Simulation summary

1. Ba2CdP2 [Cmc21], (100) surface, 6.7 Å film: DFT-PBEsol conduction band minimum below the vacuum level 2.65 eV
2. Ag2CaSrAs2 [P-3m1], (11-20) slab, d_slab = 6.7 Å: r2SCAN+rVV10 conduction band minimum below the vacuum level 3.96 eV
3. CuMgAs, (11-20)-cut slab, ~8 Å thick, indexed on the ordered crystal's axes, outermost Mg replaced by Zn: hybrid DFT (HSE06) conduction band minimum below the vacuum level 4.27 eV
4. silver aluminum disulfide [Pna21], (010) slab, d_slab = 3.9 Å: mBEEF conduction band minimum below the vacuum level 3.33 eV
5. Ga2Mg2S2Se3 [P-3m1], 2D sheet, 2L: TM conduction band minimum below the vacuum level 3.86 eV
6. hafnium disulphide, Ti substituting for Hf (Ti_Hf) in a sheet, with 25% titanium: hybrid DFT (HSE06) conduction band minimum below the vacuum level 5.24 eV
7. silver metaborate [I-42d], (110) slab, d_slab = 11.5 Å: revTPSS conduction band minimum below the vacuum level 4.20 eV
8. Ga2SeTe2 [Cc], (010) surface, 10.5 Å film: DFT (LDA) conduction band minimum below the vacuum level 4.50 eV
9. SnTiS4 [P21/c], (001) slab, d_slab = 9.1 Å: r2SCAN+SOC conduction band minimum below the vacuum level 5.12 eV
10. InSc2Y3N6 [C2/m], (100) slab, d_slab = 15.0 Å: HSE12 conduction band minimum below the vacuum level 2.14 eV
11. Al3GaAs3Sb [P3m1], (11-20) slab, d_slab = 10.2 Å: DFT-PBEsol conduction band minimum below the vacuum level 4.04 eV
12. RhCaSiN [P4/nmm], (100) slab, d_slab = 3.9 Å: hybrid DFT (HSE06) conduction band minimum below the vacuum level 3.24 eV
13. K2UO4 [I4/mmm], (001) surface, 19.8 Å film: r2SCAN+D3(BJ)-ATM conduction band minimum below the vacuum level 1.99 eV
14. AlGa2As3 [P31m], (10-10) slab, d_slab = 12.0 Å: DFT (r2SCAN) conduction band minimum below the vacuum level 3.88 eV
15. GaIn3PSb3 [R3m], (11-20) slab, d_slab = 11.1 Å: DFT (r2SCAN) conduction band minimum below the vacuum level 3.96 eV
16. LuCuO2 [R-3m], (11-20) surface, 3.4 Å film: r2SCAN+rVV10 conduction band minimum below the vacuum level 2.48 eV
17. Pt3SeS5 [Cm], 2D sheet, 1-layer slab: rVV10 (remark: doubtful) conduction band minimum below the vacuum level 4.61 eV
18. tripotassium vanadate [I-42m], (100) slab, d_slab = 11.1 Å: hybrid DFT (HSE06) conduction band minimum below the vacuum level 1.20 eV
19. Pt3SnS8, neutral S-site vacancy (V_S) (site 2 of 4) in a sheet, cell size N_atoms = 36: DFT (r2SCAN) conduction band minimum below the vacuum level 5.32 eV
20. CoTeI, neutral I-site vacancy (V_I) in a sheet, cell size N_atoms = 36: DFT (r2SCAN) (remark: doubtful) conduction band minimum below the vacuum level 4.35 eV
21. ordered CdS0.2Se0.8 [I-4m2], (100) slab, d_slab = 8.5 Å: r2SCAN+rVV10 conduction band minimum below the vacuum level 4.23 eV
22. SnFrTe3 [P-1], (001) slab, d_slab = 7.1 Å: r2SCAN+D3(BJ)-ATM conduction band minimum below the vacuum level 3.03 eV
23. Ba2SbSnP [P21/m], (100) surface, 22.1 Å film: TM conduction band minimum below the vacuum level 2.60 eV
24. InCdAgSe3 [Cm], (010) slab, d_slab = 10.7 Å: vdW-DF3-opt2 conduction band minimum below the vacuum level 4.83 eV
25. TiZr2S6 [C2/m], 2D sheet, 1-layer slab: DFT (r2SCAN) conduction band minimum below the vacuum level 5.59 eV
26. In2Sb4Se4Te5 [Cm], 2D sheet, 2L: HSEsol conduction band minimum below the vacuum level 4.88 eV
27. ZnGePAs [Cc], (010) surface, 11.8 Å film: r2SCAN+D3(BJ) conduction band minimum below the vacuum level 4.56 eV
28. magnesium metastannate [R3c], (11-20) slab, d_slab = 10.5 Å: DFT (LDA) conduction band minimum below the vacuum level 5.73 eV
29. ScSe2 [P-1], 2D sheet, 1-layer slab: HSE06+D3 conduction band minimum below the vacuum level 4.07 eV
30. ordered Zr0.5Ti0.5I2 [Cm], 2D sheet, 2L: DFT (LDA) (remark: doubtful) conduction band minimum below the vacuum level 3.85 eV
31. HfZrSe2Te2 [Pm], sheet, 4 layers: MVS conduction band minimum below the vacuum level 5.12 eV
32. HfZnN2 [P3m1], (11-20) slab, d_slab = 8.1 Å: vdW-DF2 conduction band minimum below the vacuum level 2.27 eV